Calculated properties

A (0001) slab of Co9Nb2Ta (film thickness ~12 Å, plane indexed on the ordered lattice, Pt replacing the outermost Co atoms) was studied in PBEsol, where its magnetic moment equals 0.15 μB/atom. orthorhombic CuCr2Ti2Te8 in Imm2, No. 44 was studied in AM05, where its magnetic moment equals 0.45 μB/atom. cubic Mn2TiSb(110) in Fm-3m, No. 225 (6.4-Å-thick slab) was studied in PBEsol (remark: doubtful), where its magnetic moment equals 0.76 μB/atom. orthorhombic NiCo3Pt4Mn in Imm2, No. 44 was studied in PBEsol, where its magnetic moment equals 1.13 μB/atom. tetragonal Pt5Fe4Nb in P4/mmm, No. 123 was studied in MGGAC, where its magnetic moment equals 1.44 μB/atom. Within WC, tetragonal ZnPd2Fe in P4/mmm, No. 123 is found to have a magnetic moment of 0.84 μB/atom. Within HSE12s, a (101) slab of AgEuSeF (film thickness ~11 Å) is found to have a magnetic moment of 1.75 μB/atom. Within v2-sregTM, a (100) slab of PtCo2Fe (approximately 7 Å thick, with Ru on the outermost Fe sites) is found to have a magnetic moment of 1.55 μB/atom. Within BEEF-vdW, monoclinic AlGa2Mn3 in P2/m, No. 10 is found to have a magnetic moment of 1.26 μB/atom. Within r²SCAN, NiGaSn2O6 in R3 is found to have a magnetic moment of 0.16 μB/atom. Within HSE06+D3(BJ), an isolated sheet of monoclinic PtVTiSe6 in Cm, No. 8 (layer count 1) (remark: doubtful: the run may have ended in a false, metastable or unconverged electronic or spin state) is found to have a magnetic moment of 0.13 μB/atom. trigonal Ir2YO6(11-20) in P-31m, No. 162 (7.8-Å-thick slab) was studied in LDA (remark: not the ground state; doubtful: the cells may differ in a second way, such as a distortion that only some of them made, so their differences needn't come from the stated change), where its magnetic moment equals 0.00 μB/atom. orthorhombic Fe5As(010) in Cmmm, No. 65 (17.8-Å-thick slab) was studied in r²SCAN, where its magnetic moment equals 2.30 μB/atom. Within HSE06, tetragonal Cu2CoSc3(110) in P4/mmm, No. 123 (8.9-Å-thick slab) is found to have a magnetic moment of 0.01 μB/atom. Within r²SCAN, rhombohedral NiGeO3(0001) in R-3, No. 148 (4.5-Å-thick slab) is found to have a magnetic moment of 0.40 μB/atom. Within HSE03, a (10-10) slab of CrLiRb2I6 (thickness ≈ 14 Å, indices referred to the ordered cell) is found to have a magnetic moment of 0.30 μB/atom.